Calculated properties

At the HSE06 level, NaHoCl₄ (space group No. 2) (remark: 4f levels left out) shows a computed E_gap of 5.94 eV. According to r2SCAN, ScCo₄Ge₆ (space group No. 166) has a crystallographic density D_x of 7.59 g/cm³, a signed distance to the hull of all other phases (positive above) of 410 meV/atom, a cohesive energy of 4.04 eV atom⁻¹ and a DOS at E_F of 0.39 per eV per atom. At the r2SCAN level, CdZnSi₂As₄ (space group No. 82) shows a formation energy of -0.23 eV atom⁻¹. According to r2SCAN+rVV10, As₂TeSe₂ (space group No. 14) has a V/N of 27.6 Å³/atom. At the r2SCAN level, the tetragonal Mg₂CoH₅ (201) surface (spin-restricted) shows a γ_surf of 0.77 J/m². At the r2SCAN level, the K₂Al₂As₂O₇ (0001) surface (space group No. 164) shows an ionization potential (IP) of 4.51 eV. At the r2SCAN level, CsCl-type TiCo shows a V/N of 13.3 Å³/atom. According to G0W0 with the Bethe-Salpeter equation (from r2SCAN), CaAl2O4 (space group P21/m) has a computed optical gap E_opt from G_0W_0 plus the Bethe-Salpeter equation of 7.49 eV, a G0W0-BSE energy of the first direct exciton of 7.50 eV and a computed exciton binding energy E_b accounted for in the optical band gap of 0.72 eV.